First-principles data

formula; case; functional; remark; BE(W 4f7/2) relative to the Fermi edge with single-line experimental calibration [eV]; W 4f7/2 BE shift from the substrate signal [eV]
bare W(110) surface; "surface W atom (bonded to 10 W, and to F of the adsorbate; level with the adsorbate-free surface's top heavy atom; one of 8 alike) beside reacted MoF6 (split into F4Mo (on W) and 2 × F (on W)), coverage 0.88 per nm²"; RPBE ΔSCF on r2SCAN+rVV10 geometries; "its lab check passed, but had no case like this; other products may be lower"; 31.42; 0.03